[HSE06 on r2SCAN geometries] amorphous 3:1:1 indium-gallium-zinc oxide, Zn atom (bonded to 4 O; 3.29 Å from the defect) at an O vacancy (charge +2; the missing O was bonded to 4 In; nearest metals In at 2.2 Å, In at 2.4 Å, In at 2.5 Å, In at 2.8 Å and Zn at 3.3 Å) (remark: such values missed their lab check; a learned potential made the glass; includes a lasting rearrangement of the glass): electric quadrupole interaction constant C_Q(⁶⁷Zn) = -13.4 MHz
[HSE06] C-type Y2O3, F–F defect pair (F_O–F_O), charge -1, spin 1/2, about C1 symmetry, nucleus: O with 4 Y at 2.22 to 2.28 Å, 3.97 Å from the atom with the most spin (remark: the sign means little, as η is near 1): electric quadrupole interaction constant eQV_zz/h of O-17 = -0.81 MHz, asymmetry parameter η = 0.90
[r2SCAN+rVV10] Pca2₁ HfO2 with 12.5% Sc on cation sites, compensated by vacancies on 3.12% of O sites, in-plane cell vectors of the polar phase's (111) plane scaled by +2% biaxial strain, own orientation of lowest energy, one special quasi-random Hf28Sc4O62 cell: mean net Bader charge of Sc = 2.13 e, mean net Bader charge of Hf = 2.72 e, mean net Bader charge of O = -1.37 e
[HSE06] zinc-blende ZnS (space group F-43m), Al on Zn's site next to a vacancy of S, in its lowest form at each charge (remark: not checked against measurements): relaxation volume ΔV_rel of the -1 charge state, Fermi energy at the valence band edge = -17.8 Å³, relaxation volume of the defect with charge -1, electron chemical potential at the CBM = -27.9 Å³, min. slope of formation energy vs. (001) biaxial tensile strain across orientational variants of the defect, q = -1, EF = VBM = 17 meV/%, (dE_f/dε_∥)_max over orientations, (001) biaxial strain, tension positive, q = -1, EF = E_VBM = 171 meV/%, rate of change of the formation energy with uniaxial-stress tensile strain along [110], q = -1, Fermi energy at the valence band edge, lowest value over orientations = -16 meV/%, strain coefficient of the formation energy (tension positive) for uniaxial loading along [110] with free lateral relaxation, most positive over orientations, charge -1, Fermi level at EV = 91 meV/%
[DD-RSH-CAM] YAG (Y3Al5O12) (space group Ia-3d), K on Al's site, on the 16a site with 6 O neighbours at a mean 1.92 Å (remark: the host's gap may be too wide): transition level ε(+3/+2) measured from the VBM = 1.32 eV, transition level ε(+3/+2) measured down from the CBM = 6.76 eV, transition level ε(+2/0) measured from the VBM = 2.10 eV, transition level ε(+2/0) measured down from the CBM = 5.98 eV, transition level ε(0/-1) measured from the VBM = 2.45 eV, transition level ε(0/-1) measured down from the CBM = 5.63 eV
[ωB97M-V/SMD//B3LYP-D4] splitting of the Ge-Ge bond by HF under aqueous conditions in the Ge(GeH3)(OH)F-GeH3 cluster representing germanium, extra explicit waters: 3, etchant: 1 M, mechanism: associative (remark: this method missed its lab check; in ωB97M-V/SMD it lies below a neighboring minimum, so is no barrier from that side): free energy of TS1 (Ge–F formation with H transfer) relative to the isolated reactants at 25 °C = 29.6 kJ mol⁻¹, free energy of the H-transfer transition state TS3 relative to the isolated reactants at 25 °C = 124.3 kJ mol⁻¹
[r2SCAN] gallium zinc oxide (amorphous, 1 Ga per 2 Zn), O atom (bonded to 2 Ga and 2 Zn; 3.08 Å from the defect) at an O vacancy holding one H (charge +1; as H on metal; the missing O was bonded to 4 Zn; nearest metals Zn at 1.7 Å, Zn at 1.9 Å, Zn at 2.1 Å, Zn at 2.4 Å and Zn at 3.4 Å) (remark: not checked against measurements; a learned potential made the glass; without the cell's charged background, about 0.2 eV higher per unit of positive charge; with the core hole its sign may differ): ΔEB(O 1s, initial state) with respect to the pristine-film O average = 0.13 eV, O 1s binding energy shift in the initial-state approximation, relative to the same atom without the defect = 0.11 eV
[HSE06 + a hydrogenic model with r2SCAN's band mass] Aurivillius-phase SrBi2Ta2O9 (space group Cmc21), C on Bi's site (remark: the host's gap is unsure; not checked against measurements): transition level ε(+1/0) measured from the VBM = 3.76 eV, transition level ε(+1/0) measured down from the CBM = 0.00 eV
[LAK on r2SCAN geometries] indium gallium oxide (amorphous, 1 In per 5 Ga), Ga atom (bonded to 4 O; 3.83 Å from the defect) at an O vacancy with one H 2.2 Å away (charge -1; as H on metal; the missing O was bonded to 3 Ga; the metals nearest to the vacant site are Ga at 1.5 Å, Ga at 1.6 Å, Ga at 2.2 Å, In at 3.2 Å and Ga at 3.4 Å) (remark: such values missed their lab check; a learned potential made the glass; metals trap two of the electrons, and in HSE06 such forms are almost never as stable as charge +1): C_Q(⁷¹Ga) = 18.5 MHz
[HSE06] rutile TiO2 (space group P42/mnm, no. 136), Al–F defect pair (Al_Ti–F_O), charge +1, spin 1/2, about C1 symmetry, nucleus: F with 1 Al at 1.92 Å and 2 Ti at 2.16 to 2.21 Å, part of the defect, 2.78 Å from the atom with the most spin (remark: in a test radical the isotropic part was over 25% off the all-electron value): smallest-magnitude principal value of the ¹⁹F hyperfine tensor = -4.69 MHz, middle-magnitude ¹⁹F HFC tensor principal component = -9.35 MHz, largest-magnitude principal value of the ¹⁹F hyperfine tensor = -10.1 MHz, core-polarization contribution to the isotropic ¹⁹F hyperfine constant = 0.76 MHz
[r2SCAN] W (space group Im-3m, no. 229), periodically ordered alloy containing 1 Ca_W per 16 W lattice sites, W15Ca cell in Pm-3m, no net charge, uniaxial-stress tension in [100], other stress components zero: σ_true at 15% tensile strain = 27.7 GPa, σ_true at 17.5% tensile strain = 26.8 GPa
[r2SCAN+rVV10] Pca2₁ Hf0.5Zr0.5O2 with 3.12% Zn on cation sites, compensated by vacancies on 1.56% of O sites, (111) film, +2% biaxial strain, Zr16Hf15ZnO63 SQS cell, single domain, axis 1 = long axis, axis 3 ∥ P (fluorite reference) (remark: not checked against measurements): stress-form piezoelectric constant (e33) = -1.25 C/m², stress-form piezoelectric constant (e31) = -2.28 C/m², stress-form piezoelectric constant (e32) = -1.82 C/m², stress-form piezoelectric constant (e15) = -0.31 C/m², stress-form piezoelectric constant (e24) = 0.70 C/m²
[harmonic transition-state theory on r2SCAN+rVV10//rev-vdW-DF2] the reaction HCOOH* → HCO* + OH* on Mo(110) precovered with 1.8 CH2CHCHCH2 per nm², 1.12 nm² cell (remark: the same calculation in rev-vdW-DF2 missed its lab check on clean surfaces' barriers; the layer has a lower arrangement that the search missed): log₁₀ of the forward rate constant kf (s⁻¹) at 200 °C = 11.3, log₁₀ of the forward rate constant kf (s⁻¹) at 300 °C = 11.7, log₁₀ of the forward rate constant kf (s⁻¹) at 400 °C = 12.0, log₁₀(k_−1/s⁻¹), reverse step, per site with θ = 1 for each reacting adsorbate, T = 300 °C = -4.0
[LAK on r2SCAN geometries] gallium zinc oxide (amorphous, 1 Ga per 1 Zn), Zn atom (bonded to 4 O; 2.69 Å from the defect) at interstitial H (charge -1; as H on metal; nearest metals Ga at 1.6 Å, Zn at 1.7 Å, Zn at 2.7 Å, Ga at 2.7 Å and Ga at 3.2 Å) (remark: such values missed their lab check; a learned potential made the glass; usually not the lowest form at this charge; includes a lasting rearrangement of the glass): electric quadrupole interaction constant C_Q(⁶⁷Zn) = -29.7 MHz
[r2SCAN+rVV10] one HCl molecule on free-standing graphene with a hexagonal pore made by removing one C6 ring, at the bottom of the physisorption potential well (remark: the molecule can also react with the sheet): d(Cl–H) in the molecule = 1.284 angstrom, maximum displacement of the membrane atoms = 0.02 angstrom, total magnetization = 0.00 Bohr magnetons, size of the largest atomic magnetic moment antiparallel to the main moment, integrated over its PAW sphere = 0.58 Bohr magnetons, μ_max (PAW sphere) = 0.58 Bohr magnetons
[r2SCAN-D4/SMD//B3LYP-D4] wet chemical oxidation of the Si-Ge bond in SiGe (cluster model Si(GeH3)(OH)2-GeH3) by aqueous H2SO5, multi-step oxidation pathway, 3 extra explicit waters, 1 mol L⁻¹ pre-associated etchant (remark: this method missed its lab check; ωB97M-V's barriers for Ge and SiGe are far above those from measured etch rates): maximum Gibbs energy rise from the reactants or any minimum to a later transition state at 25 °C = 54.1 kJ mol⁻¹, log10(k_Eyring/s⁻¹) per bond at 25 °C with 1 mol/L pre-associated etchant = 3.3
[rev-vdW-DF2//r2SCAN+rVV10] clean Ge(001)-(2×1) apart from the reaction site, reaction Si2H5* → SiH2* + SiH3* (decomposition of an adsorbed fragment; the group's SiH3 moves to a surface Ge atom that is bonded to its site, and its Si atom bonds to a surface Ge atom that is bonded to its site) at neighbouring atoms of two dimers in one row (Ge-Si2H5 and Ge-H), 2.56 nm² supercell (remark: not checked against measurements): reaction energy to the product, at the best site found = 0.04 eV
[rev-vdW-DF2] Mg_Cu substitutional defect at the coincidence interface of θ-CuAl2(001) terminated by Al and two graphene layers, interfacial area of 1.08 nm² per solute, 3:20 surface-cell matching, rotated 15°, strains of 3.5% and -0.4% applied to the graphene (remark: the same calculation in r2SCAN missed its lab check; an idealized interface, with no sites tried inside the graphene; a lower, rearranged form isn't counted; may depend strongly on the coverage; a lower, rearranged form on a fracture surface isn't counted): ΔW_sep per solute atom (Rice-Wang), solute on the CuAl2 fracture surface, negative for embrittlement = -0.01 eV
[HSE06] zircon-type ZrSiO4, Y–Y defect pair (Y_Zr–Y_Zr), -1 charge state, S = 1/2, symmetry close to Cs: spin population summed over all O atoms = 1.03 electrons, spin population summed over all Si atoms = -0.02 electrons, spin population summed over all Y atoms = -0.01 electrons, spin population summed over all Zr atoms = 0.00 electrons
[PBEsol] Be-Sn co-doped wurtzite AlN with 4.17% Be and 4.17% Sn on the cation sites, no applied stress, one quasirandom Al44Be2Sn2N48 supercell, lowest-energy route found for polarity inversion of 48 f.u., path unconstrained (remark: not checked against measurements): activation barrier for ferroelectric switching = 88.2 meV per formula unit
[HSE06 ΔSCF on r2SCAN+rVV10 geometries] hydroxylated hexagonal La2O3(0001), with 10.0 OH per nm², O atom (in C2H6AlO; bonded to H and Al, and to La of the surface; accepting 2 H bonds from O) of the adsorbed product of the step O-AlEt2* + H2O → O-AlEt(OH)* + C2H6 (earlier: AlEt3 monomer binds at O-H and loses Et as C2H6), coverage 0.83 per nm² (remark: not checked against measurements; one of several forms of this termination; the surface is metastable, as it has a lower form; the product may have lower forms; a little less sure, as it converged slowly): O 1s core-level shift with respect to O bound to 2 H atoms in gaseous H2O = -4.01 eV
[r2SCAN+rVV10] unterminated diamond(001) surface in its 2×1 reconstruction, neutral S atom on C's site, 1.01 nm² supercell (remark: a carrier lies partly on the slab's underside; the reference's carrier lies at the surface, so it depends on that one's depth): QTAIM charge of the S atom in the top atomic layer = 0.32 e
[PBE0-D3(BJ)/SMD//B3LYP-D4] reaction in water of the H2F3⁻ anion with the silicon nitride model compound Si(OH)2F-NHSiH3 to break the Si–N bond, extra explicit waters: 3, etchant: 1 M, mechanism: associative (remark: this method missed its lab check; the change with temperature is unreliable; ωB97M-V's Si-N barriers are far below those from measured etch rates): common logarithm of the transition-state theory (TST) rate per bond per second in 1 molar etchant at 80 °C = 4.1
[LC-ωPBE-D3(BJ)/SMD//B3LYP-D4] aqueous reaction HOCl + H16OSi10 (SMILES O[Si]12[SiH2][SiH]3[SiH2][SiH]([SiH2][SiH]([SiH2]3)[SiH2]1)[SiH2]2) → HCl + H16O2Si10 (SMILES O[Si]12O[SiH2][SiH]3[SiH2][SiH]([SiH2][SiH]([SiH2]3)[SiH2]1)[SiH2]2), undissociated solutes at 1 mol L⁻¹ in pure water, no explicit solvent molecules (remark: checked against only a few measurements): free energy of reaction ΔGr (T = 25 °C) = -407.3 kJ mol⁻¹
[r2SCAN on r2SCAN+rVV10 geometries] isolated slab with 6 metal-atom layers built from bulk ferroelectric Pca21 HfO2 in the (100) orientation, c-axis polarization, 2 HF added to each side of the slab, in-plane cell area 25 Å² (remark: not checked against measurements; the bare film is only metastable): reaction energy per HF taken up by the bare film (negative if exothermic) = -2.087 eV
[RPBE on r2SCAN geometries] IrO2 (space group P42/mnm, no. 136), Sb on the Ir site, Δμi ≤ 0 and vacancy E_f ≥ 0 as the only bounds on the rich limits, no limits from other compounds (remark: not checked against measurements): defect formation energy of dissolved Sb, Ir-rich chemical potentials, bulk Sb reference = -1.02 eV, defect formation energy of dissolved Sb, O-rich chemical potentials, bulk Sb reference = -2.84 eV
[r2SCAN on HSE06 geometries] zircon-type HfSiO4, Ti–vacancy defect pair (Ti_Hf–V_Si), charge state -1, total spin 1/2, approximate point group C2v: spin population summed over all Hf atoms = -0.02 electrons, spin population summed over all O atoms = 1.02 electrons, spin population summed over all Si atoms = 0.00 electrons, spin population summed over all Ti atoms = 0.00 electrons
[r2SCAN with semicore states] amorphous In-Ga oxide (In:Ga = 1:1), Ga atom (bonded to 4 O at 1.81 to 1.86 Å), defect-free, quenched sample 6 (remark: such values missed their lab check; a learned potential made the glass): C_Q(⁷¹Ga) = 16.6 MHz
[ωB97M-V//ωB97X-D3(BJ)] gas-phase protolysis Hf(N(CH3)2)3Cp + CH3OH → Hf(N(CH3)2)2(CH3O)Cp + HN(CH3)2: Eckart tunnelling factor κ at 100 °C for the highest TS = 1, Eckart tunnelling factor κ at 200 °C for the highest TS = 1, Eckart tunnelling factor κ at 300 °C for the highest TS = 1, Eckart tunnelling factor κ at 400 °C for the highest TS = 1
[PBEsol] Ti at the Σ11 (332)[1-10] symmetric tilt grain boundary in fcc Al, one solute atom per 1.12 nm² (remark: only its sign in r2SCAN was checked against measurements; may depend on the cell's size): solute-induced change in the work of separation per solute atom in the Rice-Wang model, lowest-energy site on either fracture surface (negative = embrittling) = 0.17 eV
[RPBE//rev-vdW-DF2] reaction Si3H8* → SiH3SiH2SiH2* + H* on Si-terminated MnP-type RhSi(011) (axes b < a < c) precovered with 4.4 PF3 per nm², supercell area of 1.58 nm² (remark: not checked against measurements; it may split as it lands): ΔE of reaction with adsorbates at infinite separation = 0.46 eV
[TASK] •As≡Ga2Al dangling bond with an added F, near the Al2O3/GaAs(001) interface with As termination, in GaAs, 1.0 Å from the lower As-terminated GaAs(001)/Al2O3 interface (no. 2) (remark: one site in one model; shallow levels aren't counted; a lower structure may be missing; the passivant doesn't stay bonded at the defect; includes a wider rearrangement of the stack; the defect moves or rebonds away from this site): q(EF = E_VBM), GaAs = -1 e, lowest-energy charge state with the Fermi level at the GaAs CBM = -2 e